DFT results

With rev-vdW-DF2, we obtain for the band of the skeletal bend at CH bonded to two C and Hf (the lower in wavenumber of 2 such; 4 modes per cell) at the reacting site after the step O-H* + HfCp2Me2 → O-Hf(C5H5)2Me* + CH4 on α-cristobalite SiO2(101) with 4.9 single silanols per nm² (1.6 nm² cell) (remark: such values missed their lab check in r2SCAN+rVV10; the product may have lower forms) an ω_harm (intensity-weighted mean) of 604 cm-1.
With PBEsol at r2SCAN's lattice, we obtain for an interstitial H atom in cuprite (Cu2O) (charge +1, Cs symmetry, local vibrational mode: the 3rd highest of 6 found about its light atoms, a bend or wag of H across its bond to O) (remark: the structure may be metastable in r2SCAN) a harmonic wavenumber of 800 cm-1.
With r2SCAN+rVV10, we obtain for the band of the O-H stretch of weakly hydrogen-bonded OH bonded to two Al (2 modes per cell) at the reacting site after the step O-H* + HfCl4 → O-HfCl3* + HCl on hydroxylated α-Al2O3(0001) surface with 15.3 bridging OH groups per nm² (cell area 1.4 nm²) (remark: such values missed their lab check in r2SCAN+rVV10; the product may have lower forms) an ω_harm (intensity-weighted mean) of 3732 cm-1 and a ν̃_harm with H replaced by ²H of 2717 cm-1.
With r2SCAN+rVV10, we obtain for a gain peak (mostly the C-C stretch of CH bonded to two C and Ru) in the infrared difference spectrum (after less before, reacting groups only, field normal to the surface, 20 cm-1 line width) of the step RuCp2 → C10H9Ru* + H* (RuCp2 dissociates at a C-H bond of a ring) on Ir(111), with a quarter layer of O in fcc hollows (2×2) (1.0 nm² cell) (remark: such values missed their lab check in r2SCAN+rVV10; the product may have lower forms) a harmonic wavenumber of 1371 cm-1.
Calculations on the band of the rock of CH3 bonded to N (2 modes per cell) at the reacting site after the step NMe2* → NMe* + CH3* (earlier: NMe2 is adsorbed alone) on clean Ru(0001) (cell area 1.0 nm²) with GGA-PBEsol (remark: such values missed their lab check in r2SCAN+rVV10; the product may have lower forms) yield an ω_harm (intensity-weighted mean) of 1046 cm-1.
Calculations on the band of the bend of CH bonded to two C and Hf (the 6th highest in wavenumber of 6 such; 2 modes per cell) at the reacting site after the step Si-H* + Hf(MeCp)2Me(OMe) → Si-Hf(MeCp)2(OMe)* + CH4 on Si(100)-(2×1) with the dangling bond of each dimer atom saturated by H (cell area 1.2 nm²) with rev-vdW-DF2 (remark: the product may have lower forms) yield an ω_harm (intensity-weighted mean) of 777 cm-1.
With GGA-PBEsol, we obtain for the band of the O-H stretch of hydrogen-bonded OH bonded to two Zn (one mode per cell) at the reacting site after the step O-SiH2(NEt2)* + H2O → O-SiH2(OH)* + HNEt2 (earlier: SiH2(NEt2)2 binds at O-H and loses NEt2 as HNEt2) on a-InGaZnO4 terminated by OH at an areal density of 6.9 nm⁻² (cell area 1.2 nm²) (remark: such values missed their lab check in r2SCAN+rVV10; one small patch, and a learned potential made the glass; the product may have lower forms) a harmonic wavenumber of 3430 cm-1.
Calculations on the band of the N-H stretch of weakly hydrogen-bonded NH bonded to two Si (2 modes per cell) at the reacting site before the step N-H* + SiCl4 → N-SiCl3* + HCl on β-Si3N4(0001) with surface densities of 6.0 nm⁻² for NH2 and 6.0 nm⁻² for NH (cell area 1.5 nm²) with r2SCAN+rVV10 (remark: such values missed their lab check in r2SCAN+rVV10) yield an ω_harm (intensity-weighted mean) of 3394 cm-1 and a ν̃_harm with H replaced by ²H of 2479 cm-1.
With r2SCAN+rVV10, we obtain for the band of the symmetric C-H stretch of CH3 bonded to O (one mode per cell) at the reacting site before the step OMe* → O* + CH3* (earlier: OMe is adsorbed alone) on clean Mo(110) (cell area 1.1 nm²) (remark: such values missed their lab check in r2SCAN+rVV10) a harmonic wavenumber of 2999 cm-1, a Morse estimate of the anharmonic vibrational wave number of 2868 cm-1 and a ν̃_harm with H replaced by ²H of 2144 cm-1.
Calculations on the Na-N pair (Na_Zn–N_O) in wurtzite ZnO (space group #186) (charge +4, C1 symmetry, local vibrational mode: the 2nd highest of 5 found about its light atoms, mainly a stretch of O-N) with HSE06 at r2SCAN's lattice (remark: its lab check passed, but had no case like this; further local modes may be missing) yield a harmonic wavenumber of 1372 cm-1.
Calculations on the band of the symmetric Si-C stretch of CH3 bonded to Si (mixed with the symmetric Si-O stretch of O bonded to two Si; the higher in wavenumber of 2 such; one mode per cell) at the reacting site after the step O-H* + SiMe3(NMe2) → O-SiMe3* + HNMe2 on Si0.5Ge0.5(100) with OH on the Si atom and H on the Ge atom of every dimer, alternating sides along the row (cell area 1.2 nm²) with r2SCAN+rVV10 (remark: one random arrangement of the alloy; the product may have lower forms) yield a harmonic wavenumber of 661 cm-1.
Calculations on the band of the O-H stretch of OH bonded to Ga (4 modes per cell) at the reacting site before the step O-H* + SiMe3(NMe2) → O-SiMe3* + HNMe2 on GaAs(110) slab with a single H adsorbed on every top-layer As and a single OH on every top-layer Ga (cell area 1.4 nm²) with GGA-PBEsol yield an ω_harm (intensity-weighted mean) of 3680 cm-1.